| compound | case | theory | remark | result |
|---|---|---|---|---|
| Si(100) (2×1) reconstructed surface with every dimer atom capped by one Cl | reaction Cl* + Hf(NEtMe)4 → NEtMe* + HfCl(NEtMe)3 (Hf(NEtMe)4 = tetrakis(ethylmethylamido)hafnium), lateral cell area: 1.18 nm² | HSE06-D3(BJ)//r2SCAN+rVV10 with a ωB97M-V cluster correction | not checked against measurements; the gaseous product is hardly bound there | energy change of reaction from isolated reactants to adsorbed products -0.01 eV |
| clean Ru(0001) | reaction RuO4 → RuO3* + O* at a full inhibitor layer of butyltrihydroxysilane (bound by Si(nBu)(OH)3 → SiC4H11O3* + ½ H2; 5.1 per nm²), less one molecule per cell,, lateral cell area: 1.57 nm² | optB88-vdW//r2SCAN+rVV10 | not checked against measurements; the reference layer relaxed to a lower form | energy change of reaction from isolated reactants to adsorbed products -3.43 eV |
| TiC (100), bare | reaction HfCp(NMe2)3 → Hf(C5H5)(NMe2)2* + NMe2* (HfCp(NMe2)3 = (cyclopentadienyl)tris(dimethylamido)hafnium), lateral cell area: 1.21 nm² | optB88-vdW//r2SCAN+rVV10 | not checked against measurements | energy change of reaction from isolated reactants to adsorbed products -1.84 eV |
| amorphous HfO2 with 6.7 OH per nm² | reaction HfCl4 → HfCl3* + Cl* at a full inhibitor layer of imidazole (bound by imidazole + OH* → C3H3N2* + H2O; 3.3 per nm²), 1.19 nm² cell | ωB97M-V//r2SCAN+rVV10 | not checked against measurements; one patch of a glass that a learned potential made | energy change of reaction from isolated reactants to adsorbed products -2.16 eV |
| TiN(111), with a full layer of O in the places of the next N, and H on one O in three, carrying the product of O-H* + Mo(MeCp)(CO)2(NO) → O-Mo(CO)2(NO)* + MeCpH | reaction Mo(CO)2(NO)* + H2 → Mo(CO)(NO)(H2)* + CO, lateral cell area: 0.93 nm² | r2SCAN+rVV10 | not checked against measurements | energy change of reaction from isolated reactants to adsorbed products 0.95 eV; overall energy change of reaction from isolated reactants to isolated products 1.18 eV; gaseous product desorption energy 0.23 eV |
| α-cristobalite SiO2(101) at a coverage of 4.9 Cl nm⁻² | reaction MoOCl4 → MoOCl4(Cl)* (in which the surface's Si-Cl bond parts, with what it took from the surface in brackets), lateral cell area: 1.63 nm² | rev-vdW-DF2//r2SCAN+rVV10 | not checked against measurements | energy change of reaction from isolated reactants to adsorbed products -0.15 eV |
| (0001) surface of wurtzite CoO bearing 5.7 bridging OH groups per square nanometre, representing cobalt native oxide | reaction C4H9O3P* + H* + H2O → BuPO3H2 + OH* at a full inhibitor layer of butylphosphonic acid (bound by BuPO3H2 → PC4H10O3* + H*; 2.8 per nm²), lateral cell area: 1.40 nm² | optB88-vdW//r2SCAN+rVV10 | r2SCAN+rVV10 missed its lab check on layers' densities and losses; other bonds change too; this method nearly closes the oxide's gap | overall energy change of reaction from isolated reactants to isolated products 1.79 eV |
| clean W(110) | reaction W(CO)6 → W(CO)5* + CO* at a full inhibitor layer of (dimethylamino)trimethylsilane (bound by SiMe3(NMe2) → SiC5H14N* + ½ H2; 2.0 per nm²), lateral cell area: 1.48 nm² | r2SCAN+rVV10 | not checked against measurements; the inhibitors move aside, over an unknown barrier | energy change of reaction from isolated reactants to adsorbed products -4.22 eV |
| amorphous MoO3 slab with a surface OH density of 4.1 per nm², modeling the native oxide on molybdenum | reaction O-H* + Mo(PhEt)2 → O-Mo(PhEt)(PhEt·H)* (Mo(PhEt)2 = bis(ethylbenzene)molybdenum), lateral cell area: 1.46 nm² | rev-vdW-DF2//r2SCAN+rVV10 | not checked against measurements; one patch of a glass that a learned potential made; other bonds change too | energy change of reaction from isolated reactants to adsorbed products -1.17 eV |
| a-Al2O3 with a surface OH coverage of 7.2 per nm² | reaction [C8H17O3P]H* + MoO2Cl2 → [C8H17O3P]MoO2Cl* + HCl at a full inhibitor layer of octylphosphonic acid (bound by OctPO3H2 → OctPO3H2*; 4.5 per nm²), less one molecule per cell,, lateral cell area: 1.11 nm² | rev-vdW-DF2//r2SCAN+rVV10 | not checked against measurements; a chelated product may be lower; one patch of a glass that a learned potential made; the reference layer relaxed to a lower form; the slab has a lower form | overall energy change of reaction from isolated reactants to isolated products 0.39 eV |
| NH2/OH/NH-terminated amorphous Si2N2O (1.7, 3.4 and 3.4 groups/nm², respectively) | reaction O-H* + Mo(PhEt)2 → O-Mo(PhEt)(PhEt·H)* (Mo(PhEt)2 = bis(ethylbenzene)molybdenum), lateral cell area: 1.18 nm² | HSE06-D3(BJ)//r2SCAN+rVV10 | not checked against measurements; its edge-sharing tetrahedra may be unusually reactive; one patch of a glass that a learned potential made; the slab has a lower form | energy change of reaction from isolated reactants to adsorbed products -0.08 eV |
| bare Mo(110) | reaction MoF6 → MoF6* (between the inhibitors) at a full inhibitor layer of butanal (bound by butanal → C4H7O* + ½ H2; 5.9 per nm²), less one molecule per cell,, 1.54 nm² cell | optB88-vdW//r2SCAN+rVV10 | not checked against measurements; other bonds change too | energy change of reaction from isolated reactants to adsorbed products -2.60 eV |
| hydroxylated hexagonal La2O3(0001), with 10.0 OH per nm² | reaction [C6H6N]* + MoCl5 → Cl* + [C6H6N]MoCl4 at a full inhibitor layer of aniline (bound by aniline + OH* → C6H6N* + H2O; 3.3 per nm²), 1.20 nm² cell | r2SCAN+rVV10 | not checked against measurements; other bonds change too; the slab has a lower form; the surface has many forms, and lower ones may exist | energy change of reaction from isolated reactants to adsorbed products -3.05 eV; overall energy change of reaction from isolated reactants to isolated products -2.01 eV |
| amorphous WO3 with 4.1 OH per nm² (a model of tungsten's native oxide), carrying the product of Mo(PhEt)2 → Mo(PhEt)* + PhEt | reaction Mo(PhEt)* + H2 → MoH(PhEt·H)*, lateral cell area: 1.46 nm² | r2SCAN+rVV10 | not checked against measurements; one patch of a glass that a learned potential made; the precursor's own reaction is doubtful | energy change of reaction from isolated reactants to adsorbed products 0.14 eV |
| amorphous Ta2O5 with an OH density of 4.7 nm⁻², functionalized through Mo(cht)(CO)3 → Mo(cht)(CO)2* + CO, cht = cycloheptatriene | reaction Mo(cht)(CO)2* + H2 → Mo(cht)(CO)(H2)* + CO, lateral cell area: 1.27 nm² | HSE06-D3(BJ)//r2SCAN+rVV10 | not checked against measurements; one patch of a glass that a learned potential made; the slab has a lower form | energy change of reaction from isolated reactants to adsorbed products 0.85 eV; overall energy change of reaction from isolated reactants to isolated products 1.32 eV; gaseous product desorption energy 0.47 eV |
| β-Si3N4(0001) with 6.0 OH and 6.0 NH per nm², carrying the product of Mo(cht)(CO)3 → Mo(cht)(CO)2* + CO | reaction Mo(cht)(CO)2* + H2 → Mo(cht)(CO)(H2)* + CO, lateral cell area: 1.50 nm² | ωB97M-V//r2SCAN+rVV10 | not checked against measurements; the precursor's own reaction is doubtful; the slab has a lower form | energy change of reaction from isolated reactants to adsorbed products 0.97 eV; overall energy change of reaction from isolated reactants to isolated products 1.03 eV; gaseous product desorption energy 0.06 eV |
| clean Cu(100) | reaction Hf(NMe2)4 → Hf(NMe2)3* + NMe2* (Hf(NMe2)4 = tetrakis(dimethylamido)hafnium) at a full inhibitor layer of aniline (bound by aniline → C6H6N* + ½ H2; 3.9 per nm²), lateral cell area: 1.01 nm² | rev-vdW-DF2//r2SCAN+rVV10 | not checked against measurements; the inhibitors move aside, over an unknown barrier | energy change of reaction from isolated reactants to adsorbed products 1.12 eV |
| bare NiSi(010) surface, indexed in Pnma with b as the shortest axis | reaction [C4H9S]* + Ru(tmm)(CO)3 → [C4H9S]Ru(tmm)(CO)2* + CO (Ru(tmm)(CO)3 = tricarbonyl(trimethylenemethane)ruthenium) at a full inhibitor layer of butanethiol (bound by BuSH → C4H9S* + H*; 4.4 per nm²), less one molecule per cell,, lateral cell area: 1.13 nm² | r2SCAN+rVV10 | not checked against measurements; a spectator ligand has slipped on or left its metal; other bonds change too; the reference layer relaxed to a lower form; the slab has a lower form | energy change of reaction from isolated reactants to adsorbed products 0.99 eV; overall energy change of reaction from isolated reactants to isolated products 2.82 eV |
| bare C54-TiSi2(001) | reaction Hf(MeCp)2Me(OMe) → C14H19HfO* + H* (by C-H scission; Hf(MeCp)2Me(OMe) = methoxo(methyl)bis(methylcyclopentadienyl)hafnium), 1.57 nm² cell | rev-vdW-DF2//r2SCAN+rVV10 | not checked against measurements; the slab has a lower form | energy change of reaction from isolated reactants to adsorbed products -1.92 eV |
| Ge(100) (2×1) reconstructed surface with every dimer atom capped by one H | reaction Ge-H* + SnCl4 → Ge-SnCl3* + HCl, lateral cell area: 1.28 nm² | ωB97M-V//r2SCAN+rVV10 | not checked against measurements | energy change of reaction from isolated reactants to adsorbed products -0.82 eV; gaseous product desorption energy 0.21 eV |
| amorphous RuO2 film on Ru(0001) bearing 3.8 OH/nm² (model of the native oxide on Ru) | reaction Zr(NMe2)4 → C8H23N4Zr* + H* (by C-H scission; Zr(NMe2)4 = tetrakis(dimethylamido)zirconium), lateral cell area: 1.57 nm² | r2SCAN+rVV10 | not checked against measurements; one patch of a glass that a learned potential made | energy change of reaction from isolated reactants to adsorbed products -4.05 eV |
| clean Co(0001) | reaction [C4H7O]* + MoO2Cl2 → Cl* + [C4H7O]MoO2Cl* at a full inhibitor layer of butanal (bound by butanal → C4H7O* + ½ H2; 6.1 per nm²), less one molecule per cell,, lateral cell area: 1.47 nm² | r2SCAN+rVV10 | not checked against measurements; the reference layer relaxed to a lower form | energy change of reaction from isolated reactants to adsorbed products -1.14 eV |
| clean Pt(111) | reaction [C2H3O2]* + Ru(tmm)(CO)3 → [C2H3O2]Ru(tmm)(CO)2* + CO (Ru(tmm)(CO)3 = tricarbonyl(trimethylenemethane)ruthenium) at a full inhibitor layer of acetic acid (bound by AcOH → C2H3O2* + ½ H2; 7.2 per nm²), less one molecule per cell,, lateral cell area: 1.67 nm² | r2SCAN+rVV10 | not checked against measurements | energy change of reaction from isolated reactants to adsorbed products -1.00 eV; overall energy change of reaction from isolated reactants to isolated products 1.04 eV |